Calculated properties

## wurtzite-type Al$_{0.67}$Sc$_{0.33}$N with calcium substituted on 4.17% and silicon on 4.17% of the cation sites, unstressed, disorder represented by a single Al$_{28}$Sc$_{16}$Si$_2$Ca$_2$N$_{48}$ quasirandom cell
HSE06 results
clamped static relative permittivity perpendicular to the c axis: 9.51
clamped static relative permittivity along the c axis: 12.70

## wurtzite-structure Al$_{0.67}$Sc$_{0.33}$N with 2.08% of its cation sites occupied by Lu, unstressed, disorder represented by a single Al$_{31}$Sc$_{16}$LuN$_{48}$ quasirandom cell
r2SCAN results
clamped static relative permittivity perpendicular to the c axis: 9.55
clamped static relative permittivity along the c axis: 13.00

## wurtzite-structure AlN with 8.33% of its cation sites occupied by La, (0001)-oriented film at -2% biaxial strain, single Al$_{44}$La$_4$N$_{48}$ special quasirandom structure
LDA results
remark: not checked against measurements
clamped static relative permittivity perpendicular to the c axis: 9.64
clamped static relative permittivity along the c axis: 11.54

## wurtzite AlN with Zr on 6.25% of the cation sites and compensating vacancies on 2.08% of the cation sites, (0001) film at +1% biaxial strain, one quasi-random Al44Zr3N48 cell
r2SCAN results
remark: not checked against measurements
clamped static relative permittivity perpendicular to the c axis: 8.53
clamped static relative permittivity along the c axis: 11.85

## wurtzite GaN with Zn on 12.5% of the cation sites and Hf on 12.5% of the cation sites, stress-free, one quasi-random Ga36Zn6Hf6N48 cell
r2SCAN results
remark: not checked against measurements
clamped static relative permittivity perpendicular to the c axis: 10.52
clamped static relative permittivity along the c axis: 13.17

## wurtzite-type GaN with zinc substituted on 16.7% and titanium on 16.7% of the cation sites, (0001)-oriented film at -2% biaxial strain, single Ga$_{32}$Zn$_8$Ti$_8$N$_{48}$ special quasirandom structure
r2SCAN results
remark: not checked against measurements
clamped static relative permittivity perpendicular to the c axis: 10.98
clamped static relative permittivity along the c axis: 12.63

## wurtzite polymorph of BeO, variable-cell relaxation to zero stress
r2SCAN+rVV10 results
remark: not checked against measurements
clamped static relative permittivity perpendicular to the c axis: 6.66
clamped static relative permittivity along the c axis: 7.43
electronic dielectric constant in the basal plane: 2.95
extraordinary component of the high-frequency dielectric tensor, E ∥ c: 3.01

## wurtzite AlN with Ca on 16.7% of the cation sites and Ta on 8.33% of the cation sites, stress-free, one quasi-random Al36Ca8Ta4N48 cell
r2SCAN+rVV10 results
clamped static relative permittivity perpendicular to the c axis: 9.42
clamped static relative permittivity along the c axis: 11.10

## wurtzite AlN with Mg on 4.17% of the cation sites and Sn on 4.17% of the cation sites, stress-free, one quasi-random Al44Mg2Sn2N48 cell
PBEsol results
clamped static relative permittivity perpendicular to the c axis: 8.47
clamped static relative permittivity along the c axis: 10.09

## wurtzite-type AlN with calcium substituted on 16.7% and titanium on 16.7% of the cation sites, (0001)-oriented film at -1% biaxial strain, single Al$_{32}$Ca$_8$Ti$_8$N$_{48}$ special quasirandom structure
r2SCAN+rVV10 results
remark: not checked against measurements
clamped static relative permittivity perpendicular to the c axis: 10.02
clamped static relative permittivity along the c axis: 12.43

## wurtzite AlN with Y on 8.33% of the cation sites, (0001) film at -3% biaxial strain, one quasi-random Al44Y4N48 cell
r2SCAN+rVV10 results
remark: not checked against measurements
clamped static relative permittivity perpendicular to the c axis: 8.13
clamped static relative permittivity along the c axis: 9.61

## wurtzite-structure ZnO with 66.7% of its cation sites occupied by Mg, (0001)-oriented film at -3% biaxial strain, single Mg$_{32}$Zn$_{16}$O$_{48}$ special quasirandom structure
LDA results
remark: not checked against measurements
clamped static relative permittivity perpendicular to the c axis: 6.19
clamped static relative permittivity along the c axis: 6.80

## wurtzite AlN with Mg on 6.25% of the cation sites and W on 2.08% of the cation sites, stress-free, one quasi-random Al44Mg3WN48 cell
PBEsol results
clamped static relative permittivity perpendicular to the c axis: 8.66
clamped static relative permittivity along the c axis: 10.66

## wurtzite Al$_{0.67}$Sc$_{0.33}$N:Be (6.25% of cation sites) with compensating N vacancies (2.08% of N sites), unstressed, disorder represented by a single Al$_{29}$Sc$_{16}$Be$_3$N$_{47}$ quasirandom cell
HSE06 results
clamped static relative permittivity perpendicular to the c axis: 9.58
clamped static relative permittivity along the c axis: 12.94

## wurtzite-type GaN with strontium substituted on 12.5% and hafnium on 12.5% of the cation sites, unstressed, disorder represented by a single Ga$_{36}$Sr$_6$Hf$_6$N$_{48}$ quasirandom cell
HSE06 results
remark: not checked against measurements
clamped static relative permittivity perpendicular to the c axis: 11.05
clamped static relative permittivity along the c axis: 12.59

## wurtzite GaN with Be on 8.33% of the cation sites and O on 8.33% of the anion sites, unstressed, disorder represented by a single Ga$_{44}$Be$_4$N$_{44}$O$_4$ quasirandom cell
HSE06 results
remark: not checked against measurements
clamped static relative permittivity perpendicular to the c axis: 9.71
clamped static relative permittivity along the c axis: 10.37

## wurtzite-type GaN with zinc substituted on 4.17% and germanium on 4.17% of the cation sites, unstressed, disorder represented by a single Ga$_{44}$Zn$_2$Ge$_2$N$_{48}$ quasirandom cell
r2SCAN+rVV10 results
remark: not checked against measurements
clamped static relative permittivity perpendicular to the c axis: 9.66
clamped static relative permittivity along the c axis: 10.65

## wurtzite-type AlN with zinc substituted on 12.5% and tin on 12.5% of the cation sites, unstressed, disorder represented by a single Al$_{36}$Zn$_6$Sn$_6$N$_{48}$ quasirandom cell
HSE06 results
clamped static relative permittivity perpendicular to the c axis: 8.74
clamped static relative permittivity along the c axis: 10.38

## wurtzite-type AlN with calcium substituted on 8.33% and titanium on 8.33% of the cation sites, (0001)-oriented film at +2% biaxial strain, single Al$_{40}$Ca$_4$Ti$_4$N$_{48}$ special quasirandom structure
PBEsol results
remark: not checked against measurements
clamped static relative permittivity perpendicular to the c axis: 9.99
clamped static relative permittivity along the c axis: 12.90

## wurtzite Al0.67Sc0.33N with Ge on 6.25% of the cation sites and compensating vacancies on 2.08% of the cation sites, stress-free, one quasi-random Al28Sc16Ge3N48 cell
LDA results
clamped static relative permittivity perpendicular to the c axis: 10.10
clamped static relative permittivity along the c axis: 14.26

## wurtzite-structure AlN with 33.3% of its cation sites occupied by Gd, (0001)-oriented film at +1% biaxial strain, single Al$_{32}$Gd$_{16}$N$_{48}$ special quasirandom structure
PBEsol results
remark: not checked against measurements
clamped static relative permittivity perpendicular to the c axis: 11.48
clamped static relative permittivity along the c axis: 15.14

## wurtzite-type AlN with magnesium substituted on 16.7% and silicon on 16.7% of the cation sites, (0001)-oriented film at -2% biaxial strain, single Al$_{32}$Mg$_8$Si$_8$N$_{48}$ special quasirandom structure
LDA results
remark: not checked against measurements
clamped static relative permittivity perpendicular to the c axis: 8.10
clamped static relative permittivity along the c axis: 9.44

## wurtzite-type AlN with magnesium substituted on 8.33% and hafnium on 8.33% of the cation sites, (0001)-oriented film at -1% biaxial strain, single Al$_{40}$Mg$_4$Hf$_4$N$_{48}$ special quasirandom structure
LDA results
remark: not checked against measurements
clamped static relative permittivity perpendicular to the c axis: 8.54
clamped static relative permittivity along the c axis: 10.94

## wurtzite-structure ZnO with 25% of its cation sites occupied by Be, (0001)-oriented film at +2% biaxial strain, single Zn$_{36}$Be$_{12}$O$_{48}$ special quasirandom structure
r2SCAN results
remark: not checked against measurements
clamped static relative permittivity perpendicular to the c axis: 9.43
clamped static relative permittivity along the c axis: 10.20